Computed values

Formula	Symmetry	Case	measured	Method	Remark	E_vac − EF [eV]
MnAsSe4	-	Ti_Mn center in a sheet, 25% Ti	-	GAM	-	5.14
PtSi	-	(101) film, about 8 Å thick, with Co for the outermost Pt	-	GGA-PBEsol	-	4.34
PtPdTe3S	-	Au_Pt center in a sheet, 1 in 4	-	vdW-DF-cx	doubtful	4.45
CrIrNi	-	(010) film, about 8 Å thick (on the ordered crystal's own axes)	-	HISS	-	4.94
orthorhombic Ca3LaGe2(110) surface	Pmc2_1	12.7 Å film	-	HSE	-	3.38
tetragonal WRu2Ga(110) surface	P4/mmm	8.4 Å film	-	GGA-PBEsol	-	4.87
CoSn4	I41/acd	(001) surface, 17.3 Å film	-	BEEF-vdW	-	4.54
tetragonal YRhBi2(100) surface	P4/nmm	9.0 Å film	-	HSE	doubtful	3.87
hexagonal Pd5AgSn3(10-10) surface	P6_3/mcm	13.7 Å film	-	GGA-PBEsol	-	4.74
tetragonal VNi2Al(110) surface	P4/mmm	9.3 Å film	-	GGA-PBEsol	-	4.59
L12 ZrAl3(111) surface	Pm-3m	9.4 Å film	ZrAl3 (phase not stated): work function = 3.31 eV (1400 K, approximate)	HSE	-	4.42
Hf2TaSe6	R-3	sheet, 1 layer	-	HSEsol	doubtful	5.00
tetragonal ScGeTe(100) surface	P4/nmm	13.4 Å film	-	r2SCAN+SOC	-	4.53
trigonal Y3PdAg2(11-20) surface	P-3m1	5.0 Å film	-	r2SCAN+SOC	-	3.13
CdO	-	(110) slab, about 11 Å thick	-	LDA	doubtful	5.21
LaRhPdP2	-	(100) slab, about 8 Å thick (on the ordered crystal's own axes), with Nd for the outermost La	-	GGA-PBEsol	-	4.19
tetragonal TiW2(001) surface	I4/mmm	14.2 Å film	-	WC	-	4.16
tetragonal Fe4PtPd2Ni3(110) surface	P4mm	7.4 Å film	-	GGA-PBEsol	-	4.85
rhombohedral ScMoO2(10-10) surface	R-3m	3.5 Å film	-	rMS-RPBEl	-	3.62
Zr6C2N	-	(101) slab, about 10 Å thick ({301} on the underlying tetragonal axes), with B for the outermost C	-	HSE12s	-	3.35
InSnBi	P3m1	(11-20) surface, 8.5 Å film	-	r²SCAN	-	4.15
trigonal InSnSb(11-20) surface	P3m1	4.3 Å film	-	GGA-PBEsol	-	4.19
trigonal TaWMo2C4(11-20) surface	P3m1	7.3 Å film	-	HSE	-	4.27
Co5InAl4	P4/mmm	(110) surface, 8.0 Å film	-	LDA	-	4.93
Zr2C	-	(001) slab, about 9 Å thick, with V for the outermost Zr	-	HSE	doubtful: this k-mesh is coarse for a metal	4.00
IrIn3	Pnma	(010) surface, 12.5 Å film	-	r²SCAN	-	3.98
Y3Cu2Zn4	-	(001) slab, about 8 Å thick (on the ordered crystal's own axes), with Sc for the outermost Y	-	vdW-DF-cx	-	2.92
hexagonal Hf4AuZnN2(11-20) surface	P-6m2	6.4 Å film	-	HSE	-	3.30
monoclinic MgSm2IrO6(010) surface	P2_1/c	8.4 Å film	-	GGA-PBEsol	-	4.75
orthorhombic BaZnSn2(001) surface	Cmcm	4.7 Å film	-	r²SCAN	-	3.60
hexagonal TaCu2(11-20) surface	P6/mmm	4.2 Å film	-	rev-vdW-DF2	-	4.90
monoclinic AgZn4(100) surface	C2/m	11.8 Å film	-	HSE	-	4.21